First-principles data

According to r2SCAN+rVV10, C26H34Cl4NOPPd (#1) has a formation energy of -0.15 eV/atom.
According to r2SCAN+rVV10, Ta5S8 (#12) has a formation energy of -1.22 eV/atom.
According to r2SCAN+rVV10, K2S2 (#194) has a formation energy of -1.11 eV/atom. Experiment gives K2S2 (P-62m) a formation enthalpy of -432.2 kJ/mol (298 K).
At the r2SCAN+rVV10 level, CeNdH2Br4 (#187) shows a formation energy of -1.75 eV/atom.
According to r2SCAN+U, NaNpMo2O8 (#82) has a formation energy of -2.45 eV/atom.
According to r²SCAN, Bi16O25 (#121) has a formation energy of -1.22 eV/atom.
At the r²SCAN level, Sc2Ir3In (P-3m1) shows a formation energy of -0.86 eV/atom.
At the r²SCAN level, Na2Rh3O6 (#12) shows a formation energy of -1.24 eV/atom.
At the r²SCAN level, Mg3Pt4Si2 (#12) shows a formation energy of -0.78 eV/atom.
According to r²SCAN, La3Ni2Zn9 (#71) has a formation energy of -0.32 eV/atom.
At the r²SCAN level, NiRhCu2 (P4mm) shows a formation energy of 0.04 eV/atom.
According to r²SCAN, La3Rh2In3 (C2/m) has a formation energy of -0.79 eV/atom.
At the r2SCAN+rVV10 level, K2SrNpCl8 (#10) shows a formation energy of -2.40 eV/atom.
According to r2SCAN+U, Ho2CuGe4O12 (#2) has a formation energy of -2.40 eV/atom.
According to r²SCAN, Mg5Ni2Ga12 (Cmmm) has a formation energy of -0.16 eV/atom.
At the r2SCAN+rVV10 level, KBaHgAs (#216) shows a formation energy of -0.78 eV/atom.
According to r²SCAN, Nb12Ge3As (#47) has a formation energy of -0.36 eV/atom.
According to r²SCAN, Ba4Ag2N (#139) has a formation energy of -0.32 eV/atom.
According to r²SCAN, Fe2Rh5Pt (I4/mmm) has a formation energy of -0.15 eV/atom.
According to r²SCAN, Y6AsP5 (C2/m) has a formation energy of -1.86 eV/atom.
At the r²SCAN level, Y8InAl2 (Immm) shows a formation energy of -0.23 eV/atom.
According to r²SCAN, InZrF5 (#15) has a formation energy of -3.35 eV/atom.
At the r²SCAN level, Fe6IrGa (#166) shows a formation energy of -0.12 eV/atom.
According to r²SCAN, ZrNi3 (R-3m) has a formation energy of -0.44 eV/atom.